Computed values

A substitutional bismuth impurity at the zirconium site in ordered Zr$_{0.5}$Ti$_{0.5}$Se$_2$ (P2/m, #10) (substitution level 1/4) was studied in DFT (LDA), where its average DOS within approximately ±0.4 eV of the Fermi level equals 0.270 states/eV per atom.
A neutral antimony vacancy (next to 2 Al and 2 Ga) in ordered Ga$_{0.5}$Al$_{0.5}$Sb (P$\bar{4}$m2, #115) (48 atoms per supercell) was studied in PBEsol+D3, where its computed HOMO-LUMO gap equals 0.000 eV.
Within PBEsol+D3, a (010) film of MgCd4Se5 (about 9 Å thick ({110} on the underlying cubic axes), with S for the outermost Se) is found to have an ionization energy of 6.03 eV.
A (100)-oriented surface of In$_6$Mg$_2$Sr (Immm, #71) (8.9 Å thick) was studied in DFT (r2SCAN), where its workfunction equals 3.84 eV.
Within hybrid DFT (HSE06), a neutral P vacancy (site 5 of 7) in In4Al3P7 (R3m) (42-atom cell) (remark: doubtful) is found to have a computed maximum gap around the Fermi energy of 0.293 eV, a net μ$_{spin}$ per cell of 0.500 Bohr magnetons and a largest single-site spin moment (m$_{max}$) of 0.047 Bohr magnetons.
Within DFT-PBEsol, Ga$_3$CoLa$_3$Ge$_2$ (P$\bar{6}$2m, #189) is found to have a volume of 21.2 Å3/atom.
A substitutional zinc impurity at the aluminum site in Al$_3$CuZr$_3$Si$_2$ (P31m, #157) (substitution level 1/9) was studied in optB88-vdW, where its average DOS within approximately ±0.4 eV of the Fermi level equals 0.446 states/eV per atom.
A substitutional zinc impurity at the copper site in GaCu$_4$La (F$\bar{4}$3m, #216) (substitution level 1/16) was studied in optPBE-vdW, where its substitutional energy equals 0.22 eV.
A substitutional bismuth impurity at the silicon site (site 1 of 2) in kyanite (Al$_2$SiO$_5$) (substitution level 1/4) was studied in optB88-vdW, where its net μ$_{spin}$ per cell equals 1 Bohr magnetons and its largest single-site spin moment (m$_{max}$) equals 0.217 Bohr magnetons.
Within MACE-MPA-0 (machine-learned potential), a neutral germanium vacancy in ordered W$_{0.75}$Mo$_{0.25}$Ge$_{0.5}$Si$_{1.5}$ (C2/m, #12) (36-atom supercell, elemental reference states) is found to have an energy of formation of 1.10 eV.
CuNiYMg (F$\bar{4}$3m, #216) was studied in SOGGA, where its average DOS within approximately ±0.4 eV of the Fermi level equals 0.662 states/eV per atom.
Within hybrid DFT (HSE06), a neutral F interstitial in LuF3 (Pm-3m) (32-atom cell) is found to have a largest displacement of a host atom of 0.910 angstrom.
A substitutional iridium atom (site 2 of 2) in 4H hexagonal Ag (substitution level 1/36) was studied in hybrid DFT (HSE06) (remark: doubtful: the k-mesh, or the interpolation on it, may be too coarse), where its average DOS within approximately ±0.4 eV of the Fermi level equals 0.270 states/eV per atom.
Within DFT-PBEsol, Ga$_3$Cd$_2$ZnV (C2/m, #12) is found to have a computed bandgap energy of 0.00 eV.
Within r2SCAN+D3(BJ), a neutral S interstitial in Hf2ZrS4Se2 (P3m1) (36-atom cell) is found to have a largest displacement of a host atom of 1.054 angstrom.
A substitutional silicon impurity at the arsenic site in ordered CdGeP$_{1.5}$As$_{0.5}$ (C2, #5) (substitution level 1/4) was studied in DFT (r2SCAN), where its net μ$_{spin}$ per cell equals 0.998 Bohr magnetons and its largest single-site spin moment (m$_{max}$) equals 0.178 Bohr magnetons.
chalcopyrite LiGaTe2 (I-42d) was studied in r2SCAN+D3(BJ), where its electron effective mass equals 0.51 m0.
Within DFT-PBEsol, ordered Y$_3$Au$_2$Al$_{0.5}$Ga$_{0.5}$ (I4/mmm, #139) is found to have an average DOS within approximately ±0.4 eV of the Fermi level of 0.648 states/eV per atom, a Hill shear modulus of 35.18 GPa, an aggregate Young's modulus Y (VRH) of 92.78 GPa, a highest Γ-point phonon frequency of the simulation cell of 257.7 cm⁻¹, a ΔE$_{mix}$ vs. P4/mmm Y$_3$Au$_2$Al and P4/mmm Y$_3$Au$_2$Ga of 2.940 meV/atom and a Hill-averaged Poisson ratio of 0.319.
Within DFT (r2SCAN), a substitutional zinc impurity at the aluminum site in ordered In$_{0.5}$Al$_{0.5}$S (Ima2, #46) (substitution level 1/8) is found to have an a of 6.881 angstrom, a b of 9.042 angstrom, a c-axis length of 6.091 angstrom, a ⟨d⟩ from the doped site to its 4 NNs of 2.324 angstrom and an atomic volume change ΔΩ/Ω$_0$ of -1.138 %.
Within DFT (r2SCAN), a neutral potassium vacancy in ordered Cs$_{0.5}$K$_{0.5}$O (C2/c, #15) (32 atoms per supercell) is found to have a net μ$_{spin}$ per cell of 1 Bohr magnetons.
SnNi$_2$Lu$_2$ (P4/mbm, #127) was studied in hybrid DFT (HSE06) (remark: doubtful: it includes the strain energy of another functional's geometry), where its heat of formation equals -0.65 eV per atom.
Within DFT-PBEsol, a film, in (10$\bar{1}$0) orientation, of Pt$_3$GeBi$_5$ (thickness t ≈ 11 Å (ordered-cell indices), Sb substitution at the outermost Bi sites) is found to have a computed bandgap energy of 0.00 eV.
A neutral silver-on-calcium antisite defect in Ag$_2$CaSr$_2$ (P4/mbm, #127) (30-atom supercell, elemental reference states) was studied in hybrid DFT (HSE06) (remark: doubtful: it includes the strain energy of another functional's geometry), where its energy of formation equals 0.07 eV.
A neutral P vacancy in Rb2AsP2 (Fmmm) (30-atom cell, from the pure elements) was studied in PET-OMat-S+D3(BJ) (machine-learned potential), where its energy of formation equals 0.62 eV.